## a-InGaZnO4 (low density, 5.53 g/cc), O atom (neighbours Ga at 1.79 Å (which has 4 O), Ga at 1.85 Å (5 O), Zn at 1.98 Å (4 O)), quenched sample no. 8, free of defects, convolved with a 1 eV broadening function, energies calibrated on the observed peak of ZnO
r2SCAN with a full core hole results
remark: such values missed their lab check; a learned potential made the glass
rising-edge energy at 0.25 Mb in the O K-edge absorption spectrum: 532.74 eV
centre of gravity of the oxygen K-edge X-ray absorption spectrum over 528–548 eV: 538.85 eV
oxygen K-edge absorption peak energy (1st of 3 peaks): 534.7 eV
energy position of oxygen K-edge XANES peak 2 of 3: 536.3 eV
E_peak (O K-edge absorption, peak 3 of 3): 544.2 eV